Computed values

Task: estimate the SevenNet-l3i5 (machine-learned potential) result for monoclinic CuVO3 (Cm).
Answer: volume per atom 16.0 Å³/atom

Task: estimate the DFT-PBEsol result for monoclinic Y2Zr2N3 (C2/m).
Answer: density of states N(E) averaged over approximately E_F ± 0.2 eV 0.365 states/eV per atom